r2SCAN+rVV10 run on unsupported (001) nanosheet comprising 6 cationic layers of m-HfO2 (P21/c), 26 Å² surface cell with 2 O chemisorbed on each side of the slab in a peroxide configuration (remark: not checked against measurements) finished: layer-averaged cation Bader charge (cation layer 1 from the surface, mean of top and bottom) = 2.61 e, layer-averaged cation Bader charge (cation layer 2 from the surface, mean of top and bottom) = 2.65 e, layer-averaged cation Bader charge (cation layer 3 from the surface, mean of top and bottom) = 2.65 e